First-principles data

Compound  Case  Method  Remark  Result
a-SiN:H with 20 at.% H (Si44N62H26 model)  reaction Si-H + H2 → Si-H + H2 of one molecule with one Si-H bond, at one 1.48 Å bond picked for a low transition state, with the attacked Si bonded to 1 H and 3 N, and the leaving H to 1 Si, before the molecule comes  r²SCAN+rVV10  the glass is a bond-switching model  Bader charge of the attacked Si 3.00 e; Bader charge of the leaving H -0.68 e
amorphous hydrogenated silicon carbonitride (a-SiCN:H) containing 39 at.% hydrogen (Si36N22C28H54 model)  reaction Si-H + H2 → Si-H + H2 of one molecule with one Si-H bond, at one 1.5 Å bond picked as typical, with the attacked Si bonded to 1 H, 1 N and 2 C, and the leaving H to 1 Si, at the transition state  r²SCAN+rVV10  the glass is a bond-switching model; other bonds change too  Bader charge of the attacked Si 2.87 e; Bader charge of the leaving H -0.39 e; Bader charge of the molecule's attacking H -0.46 e; Bader charge of the transferred H 0.07 e
a-SiOₓ (x = 1.75, Si40O70 model)  reaction Si-O + NH3 → Si-NH2 + H-O of one molecule with one Si-O bond, single site picked for low TS energy, d(Si–O) = 1.63 Å, attacked Si coordination 4 O, leaving O coordination 2 Si, ∠Si–O–Si = 140°, results at the TS  r²SCAN+rVV10  the glass is a bond-switching model  Bader charge of the attacked Si 3.23 e; Bader charge of the leaving O -1.53 e; Bader charge of the molecule's N -1.54 e; Bader charge of the transferred H 0.58 e
amorphous Si:H at 10 at.% H concentration (cell composition H12Si108)  reaction Si-Si + HF → Si-F + H-Si of one molecule with one Si-Si bond, at one 2.45 Å bond picked for a low transition state, with the attacked Si bonded to 4 Si, and the leaving Si to 4 Si at angles of 102°, 114° and 118° to the bond, with the molecule beside it, before it reacts  r²SCAN+rVV10  a learned potential made the glass  Bader charge of the attacked Si -0.02 e; Bader charge of the leaving Si 0.10 e; Bader charge of the molecule's F -0.80 e; Bader charge of the transferred H 0.67 e
OSG (SiCOH) with two methyl groups per three Si atoms (modeled as Si27C18O45H54)  reaction Si-CH3 + HBr → Si-Br + CH4 of one molecule with one Si-CH3 bond, one representative bond, no molecule present yet, d(Si–C) = 1.84 Å, attacked Si bound to 3 O + 1 C, leaving C to 3 H + 1 Si, angles to the bond at C = 110°, 112°, 112°  r²SCAN+rVV10  the glass is a bond-switching model  Bader charge of the attacked Si 3.15 e; Bader charge of the leaving C -0.74 e
amorphous hydrogenated silicon carbonitride (a-SiCN:H) containing 21 at.% hydrogen (Si46N32C26H28 model)  reaction Si-N + H2O → Si-OH + H-N of one molecule with one Si-N bond, at one 1.81 Å bond picked as typical, with the attacked Si bonded to 3 N and 1 C, and the leaving N to 3 Si at angles of 113° and 121° to the bond, at the transition state  r²SCAN+rVV10  the glass is a bond-switching model; other bonds change too; the highest of 2 saddles  Bader charge of the attacked Si 2.94 e; Bader charge of the leaving N -2.01 e; Bader charge of the molecule's O -1.39 e; Bader charge of the transferred H 0.49 e
a-SiC:H with 42 at.% H (modeled as Si40C44H60)  reaction Si-Si + HCl → Si-Cl + H-Si of one molecule with one Si-Si bond, at one 2.39 Å bond picked as typical, with the attacked Si bonded to 1 H, 2 C and 1 Si, and the leaving Si to 2 C and 2 Si at angles of 95°, 115° and 130° to the bond, at the transition state  r²SCAN+rVV10  the glass is a bond-switching model; the highest of 2 saddles  Bader charge of the attacked Si 2.41 e; Bader charge of the leaving Si 1.42 e; Bader charge of the molecule's Cl -0.55 e; Bader charge of the transferred H -0.23 e
vitreous Hf2Si2O5N2  reaction Si-N + HF → Si-F + H-N of one molecule with one Si-N bond, at one 1.71 Å bond picked for a low transition state, with the attacked Si bonded to 1 O and 3 N, and the leaving N to 1 Si and 2 Hf at angles of 122° and 130° to the bond, in the product  r²SCAN+rVV10  a learned potential made the glass; the molecule splits at another bond first; the attacked bond doesn't fully break  Bader charge of the attacked Si 3.20 e; Bader charge of the leaving N -1.68 e; Bader charge of the molecule's F -0.87 e; Bader charge of the transferred H 0.40 e
amorphous SiOₓ with x = 1.5 (modelled as Si44O66)  reaction Si-O + HF → Si-F + H-O of one molecule with one Si-O bond, at one 1.64 Å bond picked as typical, with the attacked Si bonded to 4 O, and the leaving O to 2 Si at an angle of 124° to the bond, before the molecule comes  r²SCAN+rVV10  the glass is a bond-switching model  Bader charge of the attacked Si 3.25 e; Bader charge of the leaving O -1.64 e
vitreous SiO2  reaction Si-O + HF → Si-F + H-O of one molecule with one Si-O bond, at a representative 1.63 Å Si–O bond, attacked Si coordinated by 4 O, leaving O by 2 Si, Si–O–Si angle 126°, before adsorption of the molecule  r²SCAN+rVV10  a learned potential made the glass  Bader charge of the attacked Si 3.26 e; Bader charge of the leaving O -1.63 e
organosilicate glass (SiCOH) with CH2 as a quarter of its bridges (modelled as Si32C16O48H32)  reaction Si-O + HF → Si-F + H-O of one molecule with one Si-O bond, at one 1.62 Å bond picked for a low product, with the attacked Si bonded to 4 O, and the leaving O to 2 Si at an angle of 162° to the bond, in the product  r²SCAN+rVV10  the glass is a bond-switching model  Bader charge of the attacked Si 3.28 e; Bader charge of the leaving O -1.49 e; Bader charge of the molecule's F -0.85 e; Bader charge of the transferred H 0.68 e
SiOCN (amorphous, 11 at% H, model formula Si40O40N18C10H14)  reaction Si-C + H2O → Si-OH + H-C of one molecule with one Si-C bond, at one 1.86 Å bond picked as typical, with the attacked Si bonded to 2 O, 1 N and 1 C, and the leaving C to 2 H and 2 Si at angles of 109°, 110° and 112° to the bond, with the molecule beside it, before it reacts  r²SCAN+rVV10  the glass is a bond-switching model  Bader charge of the attacked Si 3.12 e; Bader charge of the leaving C -1.47 e; Bader charge of the molecule's O -1.30 e; Bader charge of the transferred H 0.64 e
vitreous Si4O5N2  reaction Si-N + H2O → Si-OH + H-N of one molecule with one Si-N bond, at one 1.84 Å bond picked for a low transition state and for a low product, with the attacked Si bonded to 3 O and 1 N, and the leaving N to 3 Si at angles of 110° and 142° to the bond, in the product  r²SCAN+rVV10  a learned potential made the glass  Bader charge of the attacked Si 3.25 e; Bader charge of the leaving N -2.06 e; Bader charge of the molecule's O -1.48 e; Bader charge of the transferred H 0.52 e
Si36F8O68 model of FSG (SiOF) containing 7 atom % F  reaction Si-F + H2O → Si-OH + HF of one molecule with one Si-F bond, at one 1.58 Å bond picked as typical, with the attacked Si bonded to F at 1.58, O at 1.60, O at 1.62 and O at 1.62 Å, and the leaving F to 1 Si, at the transition state  r²SCAN+rVV10  the glass is a bond-switching model  Bader charge of the attacked Si 3.27 e; Bader charge of the leaving F -0.80 e; Bader charge of the molecule's O -1.40 e; Bader charge of the transferred H 0.69 e
organosilica glass (SiCOH) with Si:CH3 = 3:1 (model composition Si30C10O55H30)  reaction Si-CH3 + NH3 → Si-NH2 + CH4 of one molecule with one Si-CH3 bond, molecule alongside one representative 1.83 Å linkage but not yet reacted, for attack on Si (linked to 3 O, 1 C) with C leaving (linked to 3 H, 1 Si, at 108°/112°/113° to the bond)  r²SCAN+rVV10  the glass is a bond-switching model  Bader charge of the attacked Si 3.15 e; Bader charge of the leaving C -0.79 e; Bader charge of the molecule's N -1.20 e; Bader charge of the transferred H 0.40 e
amorphous SiBCN with 8% H (modelled as Si28B24N54C8H10)  reaction Si-C + H2 → Si-H + H-C of one molecule with one Si-C bond, at one 1.96 Å bond picked as typical, with the attacked Si bonded to 3 N and 1 C, and the leaving C to 1 B and 3 Si at angles of 80°, 108° and 134° to the bond, in the product  r²SCAN+rVV10  the glass is a bond-switching model; other bonds change too  Bader charge of the attacked Si 3.00 e; Bader charge of the leaving C -2.16 e; Bader charge of the molecule's attacking H -0.70 e; Bader charge of the transferred H 0.08 e
organosilicate glass (SiCOH) with one methyl group to each Si (modelled as Si22C22O33H66)  reaction Si-O + H2O → Si-OH + H-O of one molecule with one Si-O bond, at one 1.63 Å bond picked as typical, with the attacked Si bonded to 3 O and 1 C, and the leaving O to 2 Si at an angle of 148° to the bond, with the molecule beside it, before it reacts  r²SCAN+rVV10  the glass is a bond-switching model  Bader charge of the attacked Si 3.15 e; Bader charge of the leaving O -1.65 e; Bader charge of the molecule's O -1.26 e; Bader charge of the transferred H 0.60 e
amorphous silicon nitride with excess silicon and 13 at.% incorporated H (SiN:H, simulated as Si52N56H16)  reaction Si-N + H2 → Si-H + H-N of one molecule with one Si-N bond, for one 1.71 Å Si–N linkage taken as typical, its attacked Si starting with 4 bonds to N and its outgoing N with 3 to Si at 105° and 117° to the linkage, once the molecule has reacted  r²SCAN+rVV10  the glass is a bond-switching model; the attacked bond doesn't fully break  Bader charge of the attacked Si 3.02 e; Bader charge of the leaving N -2.00 e; Bader charge of the molecule's attacking H -0.68 e; Bader charge of the transferred H 0.45 e
phosphosilicate glass with one P to eight Si (modelled as Si32P4O74)  reaction Si-O + HCl → Si-Cl + H-O of one molecule with one Si-O bond, at one 1.62 Å bond picked as typical, with the attacked Si bonded to 4 O, and the leaving O to 2 Si at an angle of 141° to the bond, in the product  r²SCAN+rVV10  the glass is a bond-switching model; other bonds change too  Bader charge of the attacked Si 3.19 e; Bader charge of the leaving O -1.50 e; Bader charge of the molecule's Cl -0.75 e; Bader charge of the transferred H 0.70 e
amorphous Al2SiO5  reaction Si-O + H2O → Si-OH + H-O of one molecule with one Si-O bond, at one 1.57 Å bond picked for a low transition state, with the attacked Si bonded to 4 O, and the leaving O to 1 Si and 1 Al at an angle of 147° to the bond, in the product  r²SCAN+rVV10  a learned potential made the glass; other bonds change too; the attacked bond doesn't fully break  Bader charge of the attacked Si 3.24 e; Bader charge of the leaving O -1.53 e; Bader charge of the molecule's O -1.48 e; Bader charge of the transferred H 0.67 e
vitreous Si2N2O  reaction Si-N + H2 → Si-H + H-N of one molecule with one Si-N bond, at one 1.73 Å bond picked as typical, with the attacked Si bonded to 1 O and 3 N, and the leaving N to 3 Si at angles of 86° and 119° to the bond, at the transition state  r²SCAN+rVV10  a learned potential made the glass; other bonds change too; the highest of 3 saddles; the attacked bond doesn't fully break  Bader charge of the attacked Si 3.10 e; Bader charge of the leaving N -2.03 e; Bader charge of the molecule's attacking H -0.73 e; Bader charge of the transferred H 0.45 e
vitreous MgSiO3  reaction Si-O + H2O → Si-OH + H-O of one molecule with one Si-O bond, at a representative 1.62 Å Si–O bond, attacked Si coordinated by 4 O, leaving O by 2 Si, Si–O–Si angle 122°, before adsorption of the molecule  r²SCAN+rVV10  a learned potential made the glass  Bader charge of the attacked Si 3.22 e; Bader charge of the leaving O -1.64 e
borophosphosilicate glass (Si28B6P4O75, B:P:Si = 3:2:14)  reaction Si-O + H2 → Si-H + H-O of one molecule with one Si-O bond, after reaction at a typical 1.62 Å bond between the Si under attack (4 O neighbors) and the leaving O (2 Si neighbors, bond angle 136°)  r²SCAN+rVV10  the glass is a bond-switching model  Bader charge of the attacked Si 3.11 e; Bader charge of the leaving O -1.46 e; Bader charge of the molecule's attacking H -0.65 e; Bader charge of the transferred H 0.66 e
amorphous CaMgSi2O6  reaction Si-O + H2O → Si-OH + H-O of one molecule with one Si-O bond, at one 1.61 Å bond picked for a low transition state, with the attacked Si bonded to 4 O, and the leaving O to 1 Si and 3 Ca at angles of 94°, 105° and 136° to the bond, in the product  r²SCAN+rVV10  a learned potential made the glass; other bonds change too; the attacked bond doesn't fully break  Bader charge of the attacked Si 3.22 e; Bader charge of the leaving O -1.49 e; Bader charge of the molecule's O -1.49 e; Bader charge of the transferred H 0.65 e